PBE run on V3Re (Pm-3n) finished: density = 10.11 g/cm³, decomposition energy ΔEd (compound minus competing phases) = 85 meV atom⁻¹, cohesive energy = 6.18 eV/atom, D(EF) = 1.03 per eV per atom
r2SCAN run on HoPt4Sb (F-43m) finished: density = 16.15 g/cm³, decomposition energy ΔEd (compound minus competing phases) = 197 meV atom⁻¹, D(EF) = 0.37 per eV per atom
r2SCAN run on Li2NiH6 (Fm-3m) finished: density = 2.02 g/cm³, decomposition energy ΔEd (compound minus competing phases) = 6 meV atom⁻¹, cohesive energy = 2.68 eV/atom
r2SCAN run on GdMgSn (I4/mmm) finished: density = 6.38 g/cm³, decomposition energy ΔEd (compound minus competing phases) = -59 meV atom⁻¹, cohesive energy = 3.65 eV/atom, D(EF) = 0.33 per eV per atom
r2SCAN+U+rVV10 run on TiICl2 (C2/m) finished: density = 3.58 g/cm³, decomposition energy ΔEd (compound minus competing phases) = 1 meV atom⁻¹
r2SCAN+U run on VO (Pmmn) finished: density = 5.55 g/cm³ [experimental value: VO (rock-salt, Fm-3m): density 5.758 g/cm³ (287 K)]
r2SCAN run on Hg2MnPt3Se6 (P-3m1) finished: density = 9.80 g/cm³, decomposition energy ΔEd (compound minus competing phases) = 10 meV atom⁻¹, cohesive energy = 3.52 eV/atom, D(EF) = 0.24 per eV per atom
r2SCAN run on LiSi2N3 (Cmc2_1) finished: density = 3.00 g/cm³, cohesive energy = 5.54 eV/atom
PBE run on LiMgN (Pnma) finished: density = 2.37 g/cm³, decomposition energy ΔEd (compound minus competing phases) = -54 meV atom⁻¹, cohesive energy = 3.43 eV/atom [experimental value: LiMgN (antifluorite type): density 2.41 g/cm³]
r2SCAN+U run on VBrCl (I4_1md) finished: density = 3.75 g/cm³
r2SCAN+rVV10 run on RbAu3S2 (P-3m1) finished: density = 7.76 g/cm³, decomposition energy ΔEd (compound minus competing phases) = -2 meV atom⁻¹, cohesive energy = 3.54 eV/atom
r2SCAN run on Na3Fe4Sb4 (I4mm) finished: density = 4.91 g/cm³, decomposition energy ΔEd (compound minus competing phases) = 120 meV atom⁻¹, cohesive energy = 3.04 eV/atom, D(EF) = 0.17 per eV per atom
r2SCAN+rVV10 run on LaRhSb (Pnma) finished: density = 8.68 g/cm³, decomposition energy ΔEd (compound minus competing phases) = -21 meV atom⁻¹, cohesive energy = 5.39 eV/atom, D(EF) = 0.74 per eV per atom
r2SCAN+D4 run on Rh2HgBi6 (R-3) finished: density = 11.61 g/cm³, D(EF) = 0.485 per eV per atom
PBE run on Mg2MoO4Cl2 (Amm2) finished: density = 1.61 g/cm³, decomposition energy ΔEd (compound minus competing phases) = 26 meV atom⁻¹, cohesive energy = 4.90 eV/atom
r2SCAN+U run on VO2F (Pmn21) finished: density = 3.51 g/cm³, decomposition energy ΔEd (compound minus competing phases) = 40 meV atom⁻¹
r2SCAN run on Y2Pd2Pb (P4/mbm) finished: density = 8.85 g/cm³, decomposition energy ΔEd (compound minus competing phases) = -36 meV atom⁻¹, cohesive energy = 4.75 eV/atom, D(EF) = 0.51 per eV per atom
r2SCAN run on La2ScNbO7 (Imma) finished: density = 5.77 g/cm³, decomposition energy ΔEd (compound minus competing phases) = 17 meV atom⁻¹, cohesive energy = 7.07 eV/atom
r2SCAN run on AlCr2AsO8 (Imm2) finished: density = 5.03 g/cm³, cohesive energy = 5.17 eV/atom, D(EF) = 0.111 per eV per atom
PBE run on KNiIO6 (P-6c2), NSP calculation finished: density = 3.93 g/cm³, cohesive energy = 3.59 eV/atom
r2SCAN+rVV10 run on RbBi2F7 (Pmmn) finished: density = 7.27 g/cm³, decomposition energy ΔEd (compound minus competing phases) = 40 meV atom⁻¹, cohesive energy = 3.94 eV/atom
r2SCAN run on VNiBe (Pnma) finished: density = 6.32 g/cm³, decomposition energy ΔEd (compound minus competing phases) = 100 meV atom⁻¹, cohesive energy = 4.59 eV/atom, D(EF) = 0.44 per eV per atom
PBE run on HfAuAl (F-43m) finished: density = 10.75 g/cm³, decomposition energy ΔEd (compound minus competing phases) = 37 meV atom⁻¹, cohesive energy = 4.81 eV/atom
r2SCAN run on HfRu11 (P-62m) finished: density = 12.73 g/cm³, decomposition energy ΔEd (compound minus competing phases) = 112 meV atom⁻¹, cohesive energy = 6.33 eV/atom, D(EF) = 1.00 per eV per atom